Computed values

HSE06 at r2SCAN's lattice gives an oxygen interstitial complexed with a zirconium-on-hafnium substitution in monoclinic hafnium dioxide (#14) (C1 geometry, q = +2) an average O–O bond length over 2 bonds to the defect O of 1.434 Å.

HSE06 at r2SCAN's lattice predicts that interstitial O in monoclinic ZrO2 (P21/c) (charge +2, C1 symmetry) has an average O–O bond length over 2 bonds to the defect O of 1.431 Å.

r²SCAN gives an oxygen interstitial complexed with an oxygen interstitial in beta-gallia (C1-symmetric defect at the 3-fold O site, q = +2) a mean distance from O to 2 O neighbours (for the other of the defect's two O) of 1.424 Å, a mean distance from O to 2 O neighbours (for one of the defect's two O) of 1.424 Å and a net spin magnetic moment of 0 μB.